First-principles data

| compound | space group | system | method | result |
|---|---|---|---|---|
| AgLa2 | I4/mmm, No. 139 | - | r2SCAN | B0 37 GPa |
| Br6CsNaTh | P-31c, No. 163 | - | r²SCAN+rVV10 shifted to the HSE06 gap | absorption threshold for vertical transitions at α = 1 μm⁻¹ 5.83 eV; calculated absorption onset relative to the band gap 0.11 eV; absorption threshold for vertical transitions at α = 10 μm⁻¹ 5.91 eV; direct optical absorption coefficient α at λ = 589 nm 0.00 per μm; ideal solar cell efficiency for a 0.5 μm thick absorber with direct absorption only 0.0 % |
| La4IrAg3 | P4/mmm | 193Ir Mössbauer spectrum | r2SCAN | δ(Ir) relative to metallic Ir 2.22 mm/s |
| 12R-CrCs2F6Na | - | - | r²SCAN+U | opposite-spin valence band edge below the VBM 2.24 eV; conduction band edge splitting ΔEc between spin channels 0.86 eV |